Computed values

At the r²SCAN+rVV10 level, a shorted MIM capacitor with a wurtzite Al0.67Sc0.33N(0001) dielectric and Pd(001) electrodes (tFE = 8 cation layers, ordered alloy (minority-cation zigzag chains), Pd (fcc) strained to the FE, abrupt interfaces, single domain) (remark: not checked against measurements) shows a bulk value of the average out-of-plane cation–anion polar shift of 0.50 Å.
At the r²SCAN+rVV10 level, a shorted capacitor of polar (Pca21) Hf0.5Zr0.5O2 (001) between Mo(110) electrodes (8 cation planes thick, ordered alloy, bcc Mo strained to fit the film, single domain, polarization counted from cubic fluorite, with In in place of all the outermost cations and 1/2 O removed for each outermost cation at its top interface, polarized toward the top interface) (remark: not checked against measurements) shows a bulk value of the average out-of-plane cation–anion polar shift of 0.29 Å.